DFT results

| Compound | Symmetry | Theory | Result |
|---|---|---|---|
| YPd2Cu3 | No. 191 | DFT (r2SCAN) | average Bader charge of Y 1.81 e; average Bader charge of Pd -0.72 e; average Bader charge of Cu -0.12 e |
| Ba3Sn2VO9 | C2/m | r2SCAN+U | average Bader charge of Ba 1.58 e; average Bader charge of Sn 2.57 e; average Bader charge of V 2.22 e; average Bader charge of O -1.34 e |
| Na2TiCl4 | No. 55 | r2SCAN+U | average Bader charge of Na 0.89 e; average Bader charge of Ti 1.54 e; average Bader charge of Cl -0.83 e |
| Sb8Se3 | No. 166 | r2SCAN+rVV10 | average Bader charge of Sb 0.25 e; average Bader charge of Se -0.68 e |
| NiPt2 | No. 62 | DFT (r2SCAN) | average Bader charge of Ni 0.50 e; average Bader charge of Pt -0.25 e |
| Tl3AgTe2 | P21/c | r2SCAN+rVV10 | average Bader charge of Tl 0.39 e; average Bader charge of Ag 0.12 e; average Bader charge of Te -0.65 e |
| Hf2MnSi2 | P4/mbm | DFT (r2SCAN) | average Bader charge of Hf 1.40 e; average Bader charge of Mn 0.08 e; average Bader charge of Si -1.44 e |
| ordered Ba0.5Ca0.5Au5 | No. 47 | DFT (r2SCAN) | average Bader charge of Ba 1.41 e; average Bader charge of Ca 1.53 e; average Bader charge of Au -0.29 e |
| Dy2FeGa8 | No. 123 | DFT (r2SCAN) | average Bader charge of Dy 1.35 e; average Bader charge of Fe -0.23 e; average Bader charge of Ga -0.31 e |
| TaPt5 | No. 65 | DFT (r2SCAN) | average Bader charge of Ta 1.90 e; average Bader charge of Pt -0.38 e |
| Mo2Rh3Pt3 | Pm | DFT (r2SCAN) | average Bader charge of Mo 1.15 e; average Bader charge of Rh -0.19 e; average Bader charge of Pt -0.58 e |
| Y6InTe5 | C2/m | r2SCAN+rVV10 | average Bader charge of Y 1.65 e; average Bader charge of In -2.16 e; average Bader charge of Te -1.54 e |
| Ra2Eu(BO3)2 | No. 12 | DFT (r2SCAN) | average Bader charge of Ra 1.63 e; average Bader charge of Eu 1.62 e; average Bader charge of B 2.38 e; average Bader charge of O -1.61 e |
| LaRhGe2Si | No. 107 | DFT (r2SCAN) | average Bader charge of La 1.57 e; average Bader charge of Rh -1.04 e; average Bader charge of Ge -0.16 e; average Bader charge of Si -0.21 e |
| MgHg2CdTe4 | No. 121 | r2SCAN+rVV10 | average Bader charge of Mg 1.60 e; average Bader charge of Hg 0.19 e; average Bader charge of Cd 0.60 e; average Bader charge of Te -0.64 e |
| C11H9BrO4 | No. 4 | r2SCAN+rVV10 | average Bader charge of C 0.36 e; average Bader charge of H 0.08 e; average Bader charge of O -1.15 e; average Bader charge of Br -0.06 e |
| RaCm2Si2S8 | Cc | r2SCAN+rVV10 | average Bader charge of Ra 1.57 e; mean net atomic charge of curium from Bader analysis 1.92 e; average Bader charge of Si 2.69 e; average Bader charge of S -1.35 e |
| SnNbMoO6 | No. 102 | r2SCAN+U | average Bader charge of Sn 2.61 e; average Bader charge of Nb 2.92 e; average Bader charge of Mo 2.04 e; average Bader charge of O -1.26 e |
| Hf3Co2Cu | Cmmm | DFT (r2SCAN) | average Bader charge of Hf 1.35 e; average Bader charge of Co -1.40 e; average Bader charge of Cu -1.25 e |
| Ac4N2Te2S | No. 12 | r2SCAN+rVV10 | average Bader charge of Ac 1.96 e; average Bader charge of N -1.84 e; average Bader charge of Te -1.36 e; average Bader charge of S -1.43 e |
| RuP4 | C2/c | DFT (r2SCAN) | average Bader charge of Ru 0.19 e; average Bader charge of P -0.05 e |
| Mn(NH3)2Cl2 | No. 12 | r2SCAN+U+rVV10 | average Bader charge of Mn 1.47 e; average Bader charge of N -1.21 e; average Bader charge of H 0.42 e; average Bader charge of Cl -0.78 e |
| Cs3Ca2Br4Cl3 | No. 71 | r2SCAN+rVV10 | average Bader charge of Cs 0.87 e; average Bader charge of Ca 1.57 e; average Bader charge of Br -0.81 e; average Bader charge of Cl -0.83 e |
| Ca4PbPo5 | I4/mmm | r2SCAN+rVV10 | average Bader charge of Ca 1.46 e; average Bader charge of Pb 0.65 e; average Bader charge of Po -1.29 e |
| Cu5Ge2Te7 | No. 5 | r2SCAN+rVV10 | average Bader charge of Cu 0.20 e; average Bader charge of Ge 0.40 e; average Bader charge of Te -0.25 e |
| ScIr6Ga5 | No. 71 | DFT (r2SCAN) | average Bader charge of Sc 1.60 e; average Bader charge of Ir -0.96 e; average Bader charge of Ga 0.83 e |
| Pd3Zn7 | No. 12 | DFT (r2SCAN) | average Bader charge of Pd -0.61 e; average Bader charge of Zn 0.26 e |
| HfGa2Al3 | No. 115 | DFT (r2SCAN) | average Bader charge of Hf 0.92 e; average Bader charge of Ga -1.18 e; average Bader charge of Al 0.48 e |
| BaNi4As2 | Cmmm | DFT (r2SCAN) | average Bader charge of Ba 1.30 e; average Bader charge of Ni 0.02 e; average Bader charge of As -0.69 e |
| La8SiBi5 | I-4 | r2SCAN+rVV10 | average Bader charge of La 1.29 e; average Bader charge of Si -2.03 e; average Bader charge of Bi -1.66 e |
| La2ScPd4Si3 | No. 115 | DFT (r2SCAN) | average Bader charge of La 1.55 e; average Bader charge of Sc 1.48 e; average Bader charge of Pd -1.06 e; average Bader charge of Si -0.11 e |
| Ti6GeBi2 | P-62m | DFT (r2SCAN) | average Bader charge of Ti 0.96 e; average Bader charge of Ge -2.33 e; average Bader charge of Bi -1.73 e |